DFT results

wet-etch step in which aqueous HF2⁻ breaks the Si-O bond of the SiO2 cluster model Si(OH)F2-OSiH3, extra explicit waters: 3, etchant: 1 M, mechanism: associative | ωB97M-V/C-PCM//B3LYP-D4 (remark: this method missed its lab check; the change with temperature is unreliable) | decadic logarithm of the Eyring–Polanyi rate per bond in s⁻¹ at 80 °C with etchant at 1 mol dm⁻³ 6.8